First-principles data

Formula  Space group  System  Method  Remark  Result
BaAg2GeSe4  I222  -  r2SCAN + SOC  The undoped crystal's own electrons and holes change the coefficient by 10 μV/K or more up to 10¹⁸ per cm³ at 600 K and up to 10¹⁹ at 900 K, and the second set's often at heavier doping and lower temperature too. Those values hang on the gap, and on giving electrons and holes the same relaxation time. r2SCAN usually makes a gap too narrow. HSE06 gives these bands a gap of 0.93 eV  undoped conductivity over relaxation time (300 K) 0.00027 ×10¹⁸ per Ω m s; undoped conductivity over relaxation time (600 K) 0.046 ×10¹⁸ per Ω m s; undoped conductivity over relaxation time (900 K) 0.33 ×10¹⁸ per Ω m s
Y2TiMoO8  I-4, no. 82  electrons in the conduction band  HSE06 + SOC  -  Seebeck coefficient at 600 K (doping 1e+18 per cm³) -756 μV/K; Seebeck coefficient at 600 K (doping 1e+19 per cm³) -558 μV/K; Seebeck coefficient at 600 K (doping 1e+20 per cm³) -360 μV/K; Seebeck coefficient at 600 K (doping 1e+21 per cm³) -165 μV/K
Mg2Cr3VS8  R-3m, no. 166  -  r²SCAN  -  isochoric specific heat at 298 K 0.597 J/(g K)
tetragonal lithium ytterbium fluoride  -  -  r²SCAN  -  rms displacement along one axis at 0 K (Li) 0.082 Å; rms displacement along one axis at 0 K (Yb) 0.031 Å; rms displacement along one axis at 0 K (F) 0.061 Å
PdSnSe3  C2/m, no. 12  electrons in the conduction band  HSE06 + SOC  -  Seebeck coefficient at 900 K (doping 1e+18 per cm³) -604 μV/K; Seebeck coefficient at 900 K (doping 1e+19 per cm³) -407 μV/K; Seebeck coefficient at 900 K (doping 1e+20 per cm³) -222 μV/K; Seebeck coefficient at 900 K (doping 1e+21 per cm³) -104 μV/K
ordered Na0.5Li2.5Sn2  R3m, no. 160  -  HSE06 + SOC  -  undoped Seebeck coefficient with scattering by density of states (300 K) -2 μV/K; undoped Seebeck coefficient with scattering by density of states (600 K) -11 μV/K; undoped Seebeck coefficient with scattering by density of states (900 K) -22 μV/K
Ca2ZnN2  I4/mmm, no. 139  electrons in the conduction band  r2SCAN + SOC  The undoped crystal's own electrons and holes change the coefficient by 10 μV/K or more up to 10¹⁹ per cm³ at 900 K, and the second set's often at heavier doping and lower temperature too. Those values hang on the gap, and on giving electrons and holes the same relaxation time. r2SCAN usually makes a gap too narrow. HSE06 gives these bands a gap of 1.63 eV  Seebeck coefficient at 300 K (doping 1e+18 per cm³) -664 μV/K; Seebeck coefficient at 300 K (doping 1e+19 per cm³) -466 μV/K; Seebeck coefficient at 300 K (doping 1e+20 per cm³) -268 μV/K; Seebeck coefficient at 300 K (doping 1e+21 per cm³) -81 μV/K
Sr2MgP2  Cmc2_1, no. 36  -  r2SCAN+rVV10  -  mean phonon frequency (Sr) 116 cm-1; mean phonon frequency (Mg) 244 cm-1; mean phonon frequency (P) 225 cm-1
LaCrOS2  Pnma, no. 62  -  r²SCAN  -  energy above hull 0.0 meV/atom; cohesive energy 5.52 eV/atom; density 5.09 g/cm³
Na4SnS4 (sodium tetrathiostannate)  P-42_1c, no. 114  -  r²SCAN  -  mean on site force constant (Na) 34 N/m; mean on site force constant (Sn) 246 N/m; mean on site force constant (S) 101 N/m
A15 Ti3Au  -  Au 4f XPS peak, reference: gold, in space group 225  r²SCAN  -  binding energy from the Fermi level 85.05 eV; binding energy shift 1.05 eV; initial state part of the shift 1.35 eV; screening part of the shift -0.30 eV
KBiP2S6  P2_1, no. 4  at 300 K  r²SCAN  -  frequency below which heat is carried in 100 nm grains (50%) 25 cm-1; frequency below which heat is carried in 100 nm grains (90%) 74 cm-1
AgCu2SbSe4  I-42m, no. 121  at 300 K  r²SCAN  -  frequency below which heat is carried in 100 nm grains (50%) 35 cm-1; frequency below which heat is carried in 100 nm grains (90%) 89 cm-1
CdIn4P4Se  R3m, no. 160  electrons in the conduction band  HSE06 + SOC  -  Seebeck coefficient at 300 K (doping 1e+18 per cm³) -195 μV/K; Seebeck coefficient at 300 K (doping 1e+19 per cm³) -63 μV/K
full-Heusler Fe2NbAl  -  -  r²SCAN  -  highest polar longitudinal frequency 383 cm-1
rhombohedral Sb2Te3  R-3m  Sb 3d core level, reference: antimony, in space group 166  r²SCAN  -  binding energy from the valence band top 528.78 eV; binding energy shift 0.58 eV; initial state part of the shift 0.33 eV; screening part of the shift 0.24 eV
Mg2SnSiAs4  I-4, no. 82  -  r2SCAN+rVV10 and r2SCAN  -  strongest infrared line 384 cm-1; strongest infrared line's intensity 636 km/mol; total infrared intensity 2293 km/mol; highest polar longitudinal frequency 397 cm-1
perovskite LiNiH3  -  -  r²SCAN  -  plasma energy 6.3 eV; root mean square Fermi speed 0.85 ×10⁶ m/s; states of both spins at Fermi level 0.14 per eV per atom; electron phonon coupling lambda 0.27; transport electron phonon coupling 0.31; phonon energy below which half of the transport coupling lies 91 meV
O3-NaRhO2  -  positive charge carriers (holes)  r2SCAN + SOC  The undoped crystal's own electrons and holes change the coefficient by 10 μV/K or more up to 10¹⁸ per cm³ at 900 K, and the second set's often at heavier doping and lower temperature too. Those values hang on the gap, and on giving electrons and holes the same relaxation time. r2SCAN usually makes a gap too narrow. HSE06 gives these bands a gap of 3.22 eV; The holes are so heavy that they may hop rather than move in bands, which the calculation assumes  Seebeck coefficient at 600 K (doping 1e+18 per cm³) 878 μV/K; Seebeck coefficient at 600 K (doping 1e+19 per cm³) 680 μV/K; Seebeck coefficient at 600 K (doping 1e+20 per cm³) 481 μV/K; Seebeck coefficient at 600 K (doping 1e+21 per cm³) 282 μV/K
Cs2CuNbSe4  Fddd  at 300 K  r2SCAN+rVV10  -  median speed (heat carriers along the worst direction) 0.92 km/s; median lifetime (heat carriers along the worst direction) 9.5 ps
MgNiPt2O6  Cmmm, no. 65  -  r2SCAN+U  -  mean phonon frequency (Mg) 261 cm-1; mean phonon frequency (Ni) 295 cm-1; mean phonon frequency (Pt) 206 cm-1; mean phonon frequency (O) 534 cm-1
SrGa2Se4  Cccm  at 300 K  r2SCAN+rVV10  -  cubic forces at classical thermal displacements percent of harmonic 18; four phonon percent of heat carrying phonons scattering 7; tunnelling percent of conductivity 4
AuInSe2  P4_2/m, no. 84  -  r2SCAN+rVV10  -  mean on site force constant (Au) 114 N/m; mean on site force constant (In) 129 N/m; mean on site force constant (Se) 131 N/m
CaPd2Al3  P6/mmm, no. 191  -  r²SCAN  -  electron phonon coupling lambda 0.35; three lowest branches share of lambda 11 %; superconducting temperature 0.00 K; superconducting temperature anisotropic 0.12 K; Sommerfeld coefficient with phonon enhancement 7.3 mJ/(K² mol of formula units); states of both spins at Fermi level 0.38 per eV per atom